Task: estimate the r²SCAN+rVV10 result for the (010) surface of cobaltite (CoAsS) (NSP calculation).
Answer: surface energy per unit area 1.2 J m⁻²

Q: What does r2SCAN meta-GGA give for the (120) surface of Ag2CdSiS4 (Pmn21)?
A: The surface energy per unit area is 0.3 J m⁻².

Q: What does r2SCAN meta-GGA give for the (11$\bar{3}$) surface of Ni$_{3}$MgP$_{2}$ (C2/m) (NSP calculation)?
A: The surface energy per unit area is 1.2 J m⁻².

Task: estimate the r2SCAN meta-GGA result for the (010) surface of In2AlN3 (Cm).
Answer: surface energy per unit area 1.5 J m⁻²

Q: What does r2SCAN meta-GGA give for the (001) surface of SnHf$_{3}$O$_{8}$ (P$\bar{1}$)?
A: The surface energy per unit area is 1.5 J m⁻².

Q: What does r2SCAN meta-GGA give for the (001) surface of SmFe2Ge2 (I4/mmm)?
A: The surface energy per unit area is 1.6 J m⁻².

Q: What does r²SCAN+U give for the (20-25) surface of 9R-BaMnO3 (R-3m)?
A: The surface energy per unit area is 1.0 J m⁻².

Q: What does r2SCAN meta-GGA give for the (130) surface of Zn$_{5}$Rh$_{8}$B$_{4}$ (Cmmm)?
A: The surface energy per unit area is 1.9 J m⁻².

Q: What does r2SCAN meta-GGA give for the (101) surface of Bi$_{2}$Pd$_{4}$Ba (I4/mcm) (remark: perhaps lowered by a distortion)?
A: The surface energy per unit area is 0.7 J m⁻².

Task: estimate the r2SCAN meta-GGA result for the (110) surface of AlLa$_{3}$O$_{6}$ (Cmc2$_{1}$).
Answer: surface energy per unit area 0.9 J m⁻²

Q: What does r²SCAN+U give for the (310) surface of jacobsite (Fe$_{2}$MnO$_{4}$)?
A: The surface energy per unit area is 1.4 J m⁻².

Task: estimate the r²SCAN+rVV10 result for the (001) surface of NbLiCs$_{2}$Te$_{4}$ (Fddd).
Answer: surface energy per unit area 0.1 J m⁻²

Task: estimate the r2SCAN meta-GGA result for the (110) surface of CdFe$_{2}$Sc$_{6}$ (Immm).
Answer: surface energy per unit area 1.2 J m⁻²

Task: estimate the r2SCAN meta-GGA result for the (0001) surface of Bi2Si3O9 (P63/m).
Answer: surface energy per unit area 0.5 J m⁻²

Task: estimate the r²SCAN+rVV10 result for the (001) surface of Sn$_{4}$In$_{4}$Ni (Cmmm) (NSP calculation).
Answer: surface energy per unit area 0.6 J m⁻²

Q: What does r2SCAN meta-GGA give for the (001) surface of scheelite-type PrAsO$_{4}$?
A: The surface energy per unit area is 0.9 J m⁻².